Crystal  System  Method  Remark  Result
amorphous form of Na<sub>2</sub>Si<sub>2</sub>O<sub>5</sub>  -  HSE06 on r²SCAN+rVV10 cells  a learned potential made the glass  calculated gap with tail states 5.36 eV
the gas-phase dissociation GaCl3(PH3)⁺ (in loosely held pieces) → GaCl2(PH3) + Cl⁺  -  ωB97M-V//ωB97X-D3(BJ)  not checked against measurements; DFT may falsely share the charge between the ion's pieces  dissociation energy at 0 K 7.54 eV
InGaZnO<sub>4</sub> quenched into the amorphous state at 270 K ps⁻¹  Zn atom (bonded to 4 O; 2.36 Å from the defect) at interstitial H (charge +1; as a hydroxyl; nearest metals Zn at 2.4 Å, In at 2.6 Å, Ga at 2.6 Å, In at 2.8 Å and In at 2.9 Å)  HSE06 on r²SCAN geometries  such values missed their lab check; a learned potential made the glass  quadrupole coupling C_Q of ⁶⁷Zn -25.1 MHz
Ti(0001) with 0.8×10¹⁴ cm⁻² Cl adsorbed on the terrace  etch step *TiCl2 + *Cl → TiCl3(g) (the Ti is an adatom, and takes Cl from the terrace), lateral cell area of 1.19 nm²  r²SCAN+rVV10  other bonds change too; r2SCAN+rVV10's magnetism here may be an artefact  Ti-Cl distance at the transition state (a bond that the reaction forms) 3.10 Å; Ti-Cl distance at the transition state (a bond that the reaction breaks, shortest of 3) 2.50 Å; Ti-Cl distance at the transition state (a bond that the reaction breaks, longest of 3) 3.89 Å; lower bound on the transition state's imaginary frequency 68 cm-1